junction between In0.0625Al0.9375As0.8125P0.1875 and In0.5Al0.1875Ga0.3125P on AlAs(001) by HSE06+SOC → barrier height for electrons going from In0.0625Al0.9375As0.8125P0.1875 to In0.5Al0.1875Ga0.3125P 0.169 eV, barrier height for holes going from In0.0625Al0.9375As0.8125P0.1875 to In0.5Al0.1875Ga0.3125P 0.015 eV, computed band gap Eg of In0.0625Al0.9375As0.8125P0.1875 1.967 eV, computed band gap Eg of In0.5Al0.1875Ga0.3125P 2.151 eV
interface between VPt3 and ZnO (10-10) by r2SCAN with HSE06 band edges (remark: this method failed its lab check) → n-type Schottky barrier height -0.24 eV, p-type Schottky barrier height 2.74 eV
Rh (001) bonded to ThO2 (110) by r2SCAN+rVV10 with HSE06 band edges → n-type Schottky barrier height 3.11 eV
interface between Ni3Si and ZnSe (001) by r2SCAN with HSE06 band edges (remark: this method failed its lab check) → n-type Schottky barrier height 0.92 eV, p-type Schottky barrier height 1.37 eV
interface between Ca and c-BN (110) by r²SCAN → interface energy E_int 2.45 J/m^2
film of TaN (10-10) [P-6m2] on NaHF2 (01-12) [R-3m] by r2SCAN+rVV10 (remark: this method failed a lab check: work of separation) → interfacial work of separation 0.40 J/m^2
V (110) bonded to YOF (0001) by r2SCAN+rVV10 → equilibrium interfacial distance d0 2.21 Å
film of ZnTiO3 (0001) [R-3] on ZrCl2 (0001) [R3m] by r2SCAN+rVV10 → interfacial work of separation 0.36 J/m^2, shortest interatomic distance across the interface 2.65 Å, interface dipole barrier 0.50 eV